DFT results

crystal & symmetry & method & result & experiment \\
\hline
Cd1 Te1 & - & HSE06 & lattice constant a 6.563 Å; mass density 5.639 g/cm3; mean nearest-neighbour (NN) spacing 2.842 Å; mean interatomic distance between cadmium and its 4 nearest neighbouring atoms 2.842 Å & a = 6.481 Å (cubic), density = 5.87 g/cm³ (cubic, 300 K) \\
Hg7 S6 Se1 & R3m, rhombohedral & r2SCAN & wavenumber of the lowest-lying optical phonon at the Brillouin zone centre (negative if imaginary) 13.96 cm^-1 & - \\
Ir1 Ti2 & I4/mmm, tetragonal & PBEsol & density of states N(E) averaged over approximately E$_{F}$ ± 0.2 eV 0.413 states/eV per atom; average Fermi velocity 4.649 10⁵ m/s; VRH shear modulus G 104.1 GPa; Hill-averaged Young's modulus 265.5 GPa; second-order elastic constant C$_{11}$ 323.6 GPa; second-order elastic constant C$_{12}$ 134.8 GPa & - \\
Al4 Co1 Pt1 Rh2 & R$\bar{3}$m, rhombohedral & r2SCAN & wavenumber of the lowest-lying optical phonon at the Brillouin zone centre (negative if imaginary) 125.5 cm^-1 & - \\